DFT results

When a surface Co atom (bonded to 9 Co, and to O and C of the adsorbate; 0.1 Å above the adsorbate-free surface's top heavy atom; one of 2 alike) beside the adsorbed product of the step Ru(dmbd)(CO)3 → Ru(dmbd)(CO)2* + CO* (dmbd = 2,3-dimethylbutadiene) on Co(0001) (clean surface) (adsorbate coverage of 1.19 per nm²) is calculated with r2SCAN ΔSCF on r2SCAN+rVV10 geometries (remark: its lab check passed, but had no case like this; its calibration, in a metal, may not carry over; the product may have lower forms; about the mean of a spin-split line), the Co 2p3/2 binding energy (referenced to the Fermi level, calibrated to one measured line) is 778.37 eV.
We ran r2SCAN ΔSCF on r2SCAN+rVV10 geometries on a surface Co atom (bonded to 7 Si, and to Si of the adsorbate; 0.4 Å below the adsorbate-free surface's top heavy atom) beside intact adsorbed SiH2(NMe2)2 on adsorbate-free (111) surface of CoSi2 with Si/Co/Si as its top three atomic layers (adsorbate coverage of 0.91 per nm²) (remark: its lab check passed, but had no case like this; partly dissociated, with a bond stretched by over 18%; its calibration, in a metal, may not carry over) and found that its Co 2p3/2 binding energy (referenced to the Fermi level, calibrated to one measured line) is 778.65 eV.